Simulation summary

rhombohedral NiAg6Br12 (space group R-3, #148) by r2SCAN+U+rVV10 -> net magnetic moment μ 0.0 μ_B/atom
tetragonal PdRh2Ni (space group P4/mmm, #123) by DFT (r2SCAN) -> net magnetic moment μ 0.8 μ_B/atom
hexagonal Al2AgPtTi2 (space group P-6m2, #187) by DFT (r2SCAN) -> net magnetic moment μ 0.3 μ_B/atom
tetragonal Ga2Pd4MnCr (space group P4/mmm, #123) by DFT (r2SCAN) -> net magnetic moment μ 0.0 μ_B/atom